r2SCAN+rVV10 gives the reaction PH3(g) + H* → PH2* + H2(g) (exchange with a surface group; the two bonds swap partners) at a surface Si atom on H-covered Si(001)-2×1, strained by +3.0% in its plane (2.51 nm² cell) an interatomic distance of the newly created P-Si bond in the reaction product of 2.27 Å.